Calculated properties

HSE06 on r²SCAN+rVV10 geometries gives wurtzite AlN with B on 25% of the cation sites, with the dopants filling whole columns along c (stress-free, Al36B12N48 cell) (remark: this method missed its lab check) a calculated energy band gap (counting any defect levels) of 5.86 eV.

GGA-PBEsol gives La/Li-substituted SrTiO3 in the perovskite structure (1 Sr-site La and 1 Sr-site Li per 4 f.u.) (lowest-energy configuration found, relaxed to zero stress, space group Cm) (remark: not checked against measurements) a calculated energy band gap of 2.31 eV.

DD-PBE0 on r²SCAN+rVV10 geometries gives perovskite SrTiO3 with 3 Ba for Sr in 4 formula units (lowest arrangement found, (001) film at -2% biaxial strain, space group P4mm) (remark: not checked against measurements; for one orientation of the dopants) a calculated energy band gap of 3.37 eV.

HSE06 on r²SCAN+rVV10 geometries gives P21/c-HfO2 (coherent with the (101) plane of the polar phase at +3% biaxial strain, in its own most stable orientation) (remark: not checked against measurements) a calculated energy band gap of 6.10 eV.

LDA gives a 4-layer MoS2 slab with the stacking sequence AbA/BcB/CaC/BcB (stacking written from the bottom layer up, anion sites capitalized) (remark: not checked against measurements) a calculated energy band gap of 0.84 eV.

r²SCAN+rVV10 predicts that lanthanum-doped tetragonal ZrO2 (space group P42/nmc) with La on 12.5% of its cation sites and compensating vacancies on 3.12% of its O sites (polar-phase (001) in-plane lattice, ε_∥ = 0%, this phase in its lowest-energy epitaxial orientation, single quasirandom Zr28La4O62 supercell) (remark: not checked against measurements; the tetragonal cell is distorted, and is tetragonal only on average) has a calculated energy band gap (counting any defect levels) of 4.33 eV.

HSE06 on r²SCAN+rVV10 geometries predicts that Pca2₁ HfO2 with 9.38% Mn on cation sites, compensated by vacancies on 4.69% of O sites (zero stress, single Hf29Mn3O61 SQS cell, homogeneous polarization switching with polar and spacer layers interchanged) (remark: the polar phase is strongly distorted) has a calculated energy band gap (at the transition state) of 3.73 eV.

HSE06 on r²SCAN+rVV10 geometries predicts that the 180° DW on (10-10) in wurtzite-type ZnO (zigzag inversion domain wall, IDB* model) (remark: not checked against measurements; small changes of the gap are unreliable) has a calculated energy band gap (of a single domain, on the supercell's k-mesh) of 2.52 eV, a calculated energy band gap (with the walls, on the supercell's k-mesh) of 2.52 eV, an upward shift of the valence band top from its single-domain position of 0.03 eV and a conduction band edge energy referenced to the single-domain conduction band edge of 0.03 eV.

HSE06 on r²SCAN+rVV10 geometries gives w-Ga0.75Sc0.25N:La with La at 16.7% of cation sites (fully relaxed, one Ga28Sc12La8N48 SQS, uniform switching through the layered hexagonal (P6_3/mmc) structure) a calculated energy band gap (at the transition state) of 2.21 eV.

HSE06 on r²SCAN+rVV10 geometries predicts that the Ruddlesden–Popper (RP) compound Sr2ZrO4 ((001)-oriented film under +2% biaxial strain, space group P42/ncm) (remark: not checked against measurements) has a calculated energy band gap of 4.78 eV.

HSE06 gives wurtzite Al0.67Sc0.33N with 2.08% of the anions replaced by P (stress-free, Al32Sc16PN47 SQS supercell, one configuration) (remark: this method missed its lab check) a calculated energy band gap (counting any defect levels) of 3.85 eV.

HSE06 on r²SCAN+rVV10 geometries gives ZrO2:Ca (3.12 cat%) in the monoclinic P21/c phase with compensating V_O on 1.56% of sites (polar-phase (001) in-plane lattice, ε_∥ = +3%, this phase in its lowest-energy epitaxial orientation, single quasirandom Zr31CaO63 supercell) (remark: not checked against measurements) a calculated energy band gap (counting any defect levels) of 5.24 eV.

HSE06 on r²SCAN+rVV10 geometries predicts that tetragonal (P42/nmc) HfO2 with Al on 6.25% of the cation sites, Sc on 6.25% of the cation sites and compensating vacancies on 3.12% of the O sites (stress-free, one quasi-random Hf28Al2Sc2O62 cell) (remark: not checked against measurements; the tetragonal cell is distorted, and is tetragonal only on average) has a calculated energy band gap (counting any defect levels) of 5.98 eV.

HSE06 on r²SCAN+rVV10 geometries predicts that (Mg, Zr) co-doped layered hexagonal GaN with 8.33% Mg and 8.33% Zr on the cation sites, layers held flat (stress-free, Ga40Mg4Zr4N48 SQS supercell, one configuration) (remark: this method missed its lab check) has a calculated energy band gap (counting any defect levels) of 2.56 eV.

r²SCAN+rVV10 gives Pca2₁ ZrO2 with 12.5% Gd on cation sites, compensated by vacancies on 3.12% of O sites ((001) layer biaxially strained by 0%, one Zr28Gd4O62 quasirandom cell, no configurational averaging) (remark: not checked against measurements; a more distorted form of the stress-free polar phase is lower; 4f levels left out) a calculated energy band gap (counting any defect levels) of 3.91 eV.

HSE06 on r²SCAN+rVV10 geometries gives Gd/Ta co-substituted Pca2₁ HfO2 (Gd on 6.25% of cation sites, Ta on 6.25% of cation sites) (stress-free, single Hf28Gd2Ta2O64 special quasirandom structure, lowest-barrier path found without constraints for polarization reversal in 32 formula units) (remark: 4f levels left out) a calculated energy band gap (at the transition state) of 5.28 eV.

HSE06 on r²SCAN+rVV10 geometries gives (Nd, F) co-doped rutile TiO2 with 1 Nd replacing Ti and 1 F replacing O in 8 formula units (most stable arrangement identified, P1 cell fully relaxed at 0 GPa) (remark: not checked against measurements; the rutile cell is partly reconstructed; 4f levels left out) a calculated energy band gap of 4.22 eV.

HSE06 on r²SCAN+rVV10 geometries predicts that Hf0.5Zr0.5O2 + 9.38 at.% Al + 9.38 at.% P (cation basis), orthorhombic Pbca, antipolar (stress-free, Hf13Zr13Al3P3O64 SQS supercell, one configuration) (remark: not checked against measurements) has a calculated energy band gap (counting any defect levels) of 5.02 eV.

GGA-PBEsol predicts that cubic rocksalt (B1) GaN with 20.8% scandium substitution on the cation sublattice (stress-free, Ga38Sc10N48 SQS supercell, one configuration) (remark: the same calculation in HSE06 missed its lab check) has a calculated energy band gap (counting any defect levels) of 1.43 eV.

HSE06 on r²SCAN+rVV10 geometries predicts that polar orthorhombic (Pca21) Hf0.5Zr0.5O2 ((101) film at +3% biaxial strain, one quasi-random Hf16Zr16O64 cell) (remark: not checked against measurements) has a calculated energy band gap of 5.56 eV.

r²SCAN predicts that antipolar Pbca-HfO2 with 25% of the host cations replaced by zirconium (stress-free, Hf24Zr8O64 SQS supercell, one configuration) has a calculated energy band gap (counting any defect levels) of 4.62 eV.

r²SCAN+rVV10 predicts that zinc blende Al0.67Sc0.33N with Gd on 12.5% of the cation sites (stress-free, one quasi-random Al26Sc16Gd6N48 cell) (remark: the same calculation in HSE06 missed its lab check; 4f levels left out) has a calculated energy band gap (counting any defect levels) of 2.76 eV.

r²SCAN gives ZrO2:Gd (6.25 cat%) in the monoclinic P21/c phase with compensating V_O on 1.56% of sites (polar-phase (111) in-plane lattice, ε_∥ = +1%, this phase in its lowest-energy epitaxial orientation, single quasirandom Zr30Gd2O63 supercell) (remark: not checked against measurements; 4f levels left out) a calculated energy band gap (counting any defect levels) of 4.04 eV.

rev-vdW-DF2 gives an AbC BcA-stacked parallel PtSe2 bilayer (stacking written from the bottom layer up, anion sites capitalized) (remark: not checked against measurements) a calculated energy band gap of 0.67 eV.

LDA predicts that Pca2₁ HfO2 with 6.25% Nd on cation sites, compensated by vacancies on 1.56% of O sites ((111) layer biaxially strained by -2%, one Hf30Nd2O63 quasirandom cell, no configurational averaging) (remark: not checked against measurements; 4f levels left out) has a calculated energy band gap (counting any defect levels) of 3.68 eV.

HSE06 on r²SCAN+rVV10 geometries gives orthorhombic Pca2_1 Hf0.5Zr0.5O2 with Gd and Ce on 6.25% and 3.12% of the cation sites and compensating V_O on 1.56% of the O sites (zero stress, single Zr15Hf14Gd2CeO63 SQS, homogeneous polarization switching via Pbcm, O ions crossing the cation planes) (remark: 4f levels left out) a calculated energy band gap (at the transition state) of 3.45 eV.

HSE06 on r²SCAN+rVV10 geometries predicts that the AbbA CaB stacking configuration of the parallel HfSe2-on-GaSe bilayer (stacking order: bottom → top, anions: uppercase, in-plane lattices: strained to match) (remark: not checked against measurements) has a calculated energy band gap of 1.28 eV.

LDA predicts that polar orthorhombic (Pca2_1) HfO2, Al on 6.25% of cation sites, compensating O vacancies on 1.56% of O sites, uncompensated O vacancies on 3.12% of O sites (stress-free, Hf30Al2O61 SQS supercell, one configuration) (remark: not checked against measurements) has a calculated energy band gap (counting any defect levels) of 0.80 eV.

DD-PBE0 on r²SCAN+rVV10 geometries gives rutile TiO2 ((001) film at -1% biaxial strain, space group P42/mnm) (remark: not checked against measurements) a calculated energy band gap of 3.00 eV.

GGA-PBEsol predicts that Pca2₁ ZrO2 with 6.25% Lu on cation sites, compensated by vacancies on 1.56% of O sites (stress-free, Zr30Lu2O63 SQS supercell, one configuration) (remark: not checked against measurements) has a calculated energy band gap (counting any defect levels) of 3.34 eV.

HSE06 on r²SCAN+rVV10 geometries gives Hf0.5Zr0.5O2:Y (6.25 cat%) in the monoclinic P21/c phase with compensating V_O on 1.56% of sites (polar-phase (111) in-plane lattice, ε_∥ = +1%, this phase in its lowest-energy epitaxial orientation, single quasirandom Hf15Zr15Y2O63 supercell) (remark: not checked against measurements; the monoclinic phase is strongly distorted) a calculated energy band gap (counting any defect levels) of 5.43 eV.

HSE06 on r²SCAN+rVV10 geometries gives monolayer SnSe2 on monolayer HfSe2 in antiparallel AbC BaC stacking (stacking order: bottom → top, anions: uppercase, in-plane lattices: strained to match) (remark: not checked against measurements) a calculated energy band gap of 1.18 eV.